Simulation summary

With r²SCAN, we obtain for a pair made of P on the Si site and B on the Si site (P_Si–B_Si) in alpha-quartz silica [#154] (charge +1, C1 symmetry, local vibrational mode: the highest of 2, in a phonon gap) a share of the mode's kinetic energy (on an O 1.44 Å from the defect's B) of 0.44, a share of the mode's kinetic energy (on the defect's B) of 0.16, a share of the mode's kinetic energy (on an O 1.43 Å from the defect's B) of 0.10, a share of the mode's kinetic energy (on an O 1.45 Å from the defect's B) of 0.08, a share of the mode's kinetic energy (on a nearby Si) of 0.08 and a share of the mode's kinetic energy (on the defect's P) of 0.03. Calculations on the reaction CHCHCHCHC* + O* → CCHCHCHC* + OH* on Ir(211) with harmonic transition-state theory on r2SCAN+rVV10//rev-vdW-DF2 (remark: the same calculation in rev-vdW-DF2 missed its lab check on barriers; the barrier may be far too high, as the path may not begin at the reactant's lowest pose) yield a log10 of the forward rate constant in s⁻¹ (200 °C, per site at unit coverages) of -0.5, a log10 of the forward rate constant in s⁻¹ (300 °C, per site at unit coverages) of 1.9, a log10 of the forward rate constant in s⁻¹ (400 °C, per site at unit coverages) of 3.6 and a log10 of the backward rate constant in s⁻¹ (300 °C, per site at unit coverages) of 1.3. Calculations on a pair made of the F interstitial and a Ge vacancy (F_i–V_Ge) in zinc-blende SiGe [#216] (ordered alloy, ground-state structure in each charge state) with HSE06 (remark: the spin is unsure; not checked against measurements) yield a transition level above the valence band top at a hydrostatic volume change of -1.5% (-1/-2) of 1.032 eV, a transition level above the valence band top at a hydrostatic volume change of +1.5% (-1/-2) of 1.039 eV, a transition level above the valence band top at -1% strain under uniaxial stress along [110] in the most favourable orientation (-1/-2) of 0.923 eV and a transition level above the valence band top at +1% strain under uniaxial stress along [110] in the most favourable orientation (-1/-2) of 0.995 eV. With r2SCAN-D4//ωB97X-D3(BJ), we obtain for the gas-phase dissociative electron attachment e⁻ + Ti(allyl)Cl3 → TiCl3⁻ + allyl (remark: not checked against measurements) a thermochemical threshold energy at 0 K of 0.00 eV. Calculations on Cu3Al [#59] with r²SCAN yield a bulk density of states at the Fermi level of 0.305 states/(eV atom). With RPBE//rev-vdW-DF2, we obtain for AlCl3F(ads) → AlCl3(ads) + F(ads) on IrAl(110) with mixed Al/Ir termination (remark: a lower path, on which other bonds change too, may exist; only an estimate, as no saddle converged) an activation barrier from the adsorbed reactant of 1.14 eV. Calculations on N on O's site in amorphous InGaZnO4 (at an O site originally bonded to In at 2.05 Å, In at 2.06 Å, In at 2.12 Å) with r²SCAN (remark: a learned potential made the glass; not checked against measurements, and a related check on crystals missed; one site in one model; includes a lasting rearrangement of the glass) yield a transition level above valence band (+1/-1) of 0.53 eV. With r2SCAN+rVV10, we obtain for (Ca, Zr)-codoped w-AlN with Ca on 8.33% and Zr on 8.33% of cation sites (stress-free, Al40Ca4Zr4N48 SQS supercell, one configuration) a mean Born effective charge of N (perpendicular to c) of -2.65 e and a mean Born effective charge of N (along c) of -2.81 e.